First-principles data

Formula & Case & Method & Remark & Reaction energy from separated reactants to separated products [eV] & Desorption energy of the gas-phase product [eV] \\
\hline
H-terminated Si₀.₅Ge₀.₅(100)-(2×1) with one H per dimer atom & etch step (*Ge)2(*SiH)Ge• + ClF3(g) → (*Ge)2(*SiH)GeF + ClF2(g) (the dangling bond taking F from ClF3), A_cell = 1.22 nm² & RPBE//r2SCAN+rVV10 & not checked against measurements; a structure isn't fully relaxed; one random arrangement of the alloy; other bonds change too & -2.67 & 1.80 \\